Calculated properties

- MgH2OCl2(100) surface (Pnma), film 4.4 angstroms in thickness: HSE ionisation energy 8.19 eV
- Sc-Ir-Rh compound Sc4Ir2Rh (R-3m), (0001)-oriented surface, film 21.9 angstroms in thickness: optB88-vdW electronic DOS in a window of about ±0.2 eV centered on the Fermi energy 0.521 states/eV per atom
- sodium silver aluminum fluoride (NaAg2AlF6) (R-3), H_i[0] defect, supercell of 30 atoms: r²SCAN total magnetization of the cell 1 μ_B, highest spin moment of any atom 0.239 μ_B
- half-Heusler TiPtGe (F-43m), Te substituting for Ge, 12.5% Te: DFT-LDA (remark: doubtful: the moment doesn't fit the electron count, so bands are partly filled on this k-mesh) total magnetization of the cell 0.816 μ_B, highest spin moment of any atom 0.096 μ_B
- MgHgZn2Te2Se2 (P1): r²SCAN polycrystalline shear wave velocity 1.872 km/s, Debye temperature ΘD from the average sound velocity 205.2 K
- Hf6In2N (P-3m1), (10-10) surface, 10.8 Å film: GGA-PBEsol E_vac − EF 4.14 eV
- AgNCO (P21/m), Be_N defect, substituted fraction x = 1/12: HSE06+D3(BJ) (remark: doubtful: it includes the strain energy of another functional's geometry) substitutional energy 2.46 eV
- 3R-MoS2 (R3m), Rh substituting for Mo, 1 in 16: GGA-PBEsol (remark: doubtful: it includes the strain energy of another functional's geometry) substitutional energy 4.36 eV
- BiTeS(110) surface (C2/m), film 8.2 angstroms in thickness: DFT-LDA calculated band-gap energy 0.00 eV
- In5SnSb3Te (P1), Ge substituting for In (site 5 of 5), 1 in 15: HSE (remark: doubtful: it includes the strain energy of another functional's geometry) substitutional energy 1.50 eV
- YLu7N4Bi4 (I-42m): r²SCAN V/N 22.1 A^3/atom
- Ca4Cu3Al (Pmm2), neutral Ca vacancy (next to 7 Cu), 32-atom cell: r²SCAN+D3(BJ)-ATM electronic DOS in a window of about ±0.4 eV centered on the Fermi energy 0.604 states/eV per atom